DFT results

Formula; Space group; Functional; Atomic volume [Å^3/atom]
Rb2MoO2S2; C2/c, no. 15; GGA-PBEsol; 25.2
SnGeSi6; Cm, no. 8; GGA-PBEsol; 21.9